First-principles data

crystal  space group  case  functional  remark  result
Mg2ZrTi  -  film with its surfaces parallel to the (110) planes, ~8 Å thick, outermost Mg replaced by Li  r2SCAN  -  spin polarization near the Fermi level 17.26 %; max. atomic spin moment ms 1.010 μ_B
MnCo2Ga4  P4/mmm  neutral B interstitial, 28-atom cell  r2SCAN  doubtful: the run may have ended in a false, metastable or unconverged electronic or spin state  spin polarization near the Fermi level -1.49 %; M_tot per cell 2.555 μ_B
Mg4Sc3Ag  P4/mmm, #123  Ti_Sc (14-fold site), 1/12 substitution  HISS  -  spin polarization near the Fermi level 5.21 %; M_tot per cell 1.993 μ_B; max. atomic spin moment ms 2.010 μ_B
HfNi6Si4  P-6m2, #187  Ni_Si⁰ (9-fold site), 33-atom supercell  r2SCAN+rVV10  -  spin polarization near the Fermi level -14.03 %; M_tot per cell 1.073 μ_B; max. atomic spin moment ms 0.907 μ_B
Ru2PtGa3  -  film with its surfaces parallel to the (010) planes, ≈13-Å-thick layer, film plane {110} in the underlying cubic frame, outermost Ru exchanged for Fe  PBEsol  -  spin polarization near the Fermi level -53.53 %; max. atomic spin moment ms 2.338 μ_B
Rb3NiO2  P42/mnm  (100) surface, 9.3 Å film  r2SCAN  doubtful  spin polarization near the Fermi level -43.67 %
BaMn2PAs  I4mm, #107  Al_Mn, 1/10 substitution  r2SCAN  -  spin polarization near the Fermi level -29.73 %; M_tot per cell 40.78 μ_B; max. atomic spin moment ms 4.170 μ_B
Y2MnGa3(10-10) surface  P63/mmc, #194  4.8 Å thin film  r2SCAN+rVV10  -  spin polarization near the Fermi level 18.46 %; max. atomic spin moment ms 3.903 μ_B